DFT results

At the DFT (LDA) level, wurtzite boron phosphide shows a Hill-averaged shear modulus GH of 169.1 GPa, a Young's modulus (Voigt–Reuss–Hill average) of 384.8 GPa, an elastic constant C11 of 428.1 GPa, an elastic constant C12 of 66.89 GPa and an elastic constant C13 of 30.34 GPa. When BP (F-43m) is measured, the shear modulus is 136 GPa and the Young's modulus is 324 GPa.